Calculated properties

Within r2SCAN, Ni replacing Si at the (131) twin boundary in C54-phase TiSi2 (area per solute 0.73 nm², axis convention a < b < c) (remark: not checked against measurements) is found to have a segregation energy from a substitutional site in bulk TiSi2 (negative if bound) (most stable site) of -1.24 eV.